DFT results

TiTa2C2 (C2/c), (10-1) surface; r2SCAN; specific surface energy 2.09 J/m²
Fe2Co (I4/mmm), (213) surface; r2SCAN; specific surface energy 2.90 J/m²